Calculated properties

Task: estimate the r2SCAN result for the (010) surface of NbCo2B (P21/c) (ending in 2 Co over NbB).
Answer: work function 4.3 eV

Q: What does r2SCAN give for an electron trapped by its own lattice distortion in Sc3InS6 (#146) (remark: no self-trapped carrier was found)?
A: The trapping energy is 0.00 eV.

Q: What does r2SCAN+rVV10 with HSE06 band edges give for an As self-interstitial (As_{i}) in CuAu-ordered In0.5Al0.5As (#115)?
A: The unpaired electrons (charge +1) is 0.00, the unpaired electrons (charge 0) is 1 and the unpaired electrons (charge -1) is 0.00.

Task: estimate the r2SCAN result for Al in dilute solid solution in alpha-diplatinum silicide (remark: it replaces Si; with a chemical potential of -1.88 eV for the replaced atom).
Answer: heat of solution from its element -2.43 eV